DFT results

Task: estimate the transition-state theory on rev-vdW-DF2//r2SCAN+rVV10 result for the reaction Ru(acac)2(CO)2 → Ru(acac)2(CO)* + CO (Ru(acac)2(CO)2 = bis(acetylacetonato)dicarbonylruthenium) at a full inhibitor layer of (dimethylamino)trimethylsilane (bound by SiMe3(NMe2) + H* → SiC3H9* + C2H7N; 2.8 per nm²) on OH-terminated amorphous SiO2 (4.1 OH nm⁻²) (supercell area 1.45 nm², p_gas = 10 Pa) (remark: not checked against measurements; a higher saddle may lie on the way; from a constrained structure, not a true saddle; one patch of a glass that a learned potential made; the slab has a lower form; with estimated vibrations).
Answer: Arrhenius activation energy of the reaction from the adsorbed state (250 °C) 3.33 eV, log10 of the rate constant of the reaction from the adsorbed state in s⁻¹ (250 °C) -21.0, log10 of the reverse rate constant in s⁻¹ (250 °C) 9.6 and log10 of the reaction probability per collision (250 °C) -33.7

Task: estimate the r2SCAN+rVV10 result for a freestanding (111) membrane of 5 cation layers taken from the rhombohedral R3 polymorph of HfO2 (indexed on a 5.1 × 5.1 × 5.1 Å cell, at -1.5% biaxial strain, bare, faces named by its polarization as cut) (remark: not checked against measurements; the film left that phase as it relaxed, and what it became depends on the search; the k-mesh can miss a band edge).
Answer: ionisation energy (polarization's positive face) 7.39 eV, ionisation energy (polarization's negative face) 7.39 eV, electron affinity (polarization's positive face) 2.58 eV, electron affinity (polarization's negative face) 2.57 eV and theoretical band gap (counting any surface states) 4.8 eV

Task: estimate the LAK on r2SCAN geometries result for an O atom (bonded to 2 In, 1 Ga and 1 Zn; 3.05 Å from the defect) at interstitial H (charge +1; as a hydroxyl; nearest metals Zn at 2.4 Å, In at 2.6 Å, In at 2.7 Å, Zn at 2.9 Å and Zn at 3.0 Å) in InGaZnO4 quenched into the amorphous state at 3 K ps⁻¹ (remark: such values missed their lab check; a learned potential made the glass).
Answer: quadrupole coupling C_Q of ¹⁷O 1.81 MHz

Task: estimate the HSE06 result for a Li–vacancy defect pair (Li(i)–Va(Si)) in c-Si (charge q = +1, electron spin 1, symmetry ≈ Cs) (remark: such values missed their lab check; not corrected for spin contamination; values under 150 MHz may be the supercell's).
Answer: zero-field splitting D (spin-spin part only) 1670 MHz and size of the zero-field splitting E (spin-spin part only) 34 MHz

Q: What does optB88-vdW//rev-vdW-DF2 give for atomic H adsorbed on Ru(0001) precovered with 12.6 O per nm² (1.59 nm² cell) (remark: the same calculation in rev-vdW-DF2 missed its lab check on clean surfaces)?
A: The formation energy (against H2(g)) is -0.05 eV.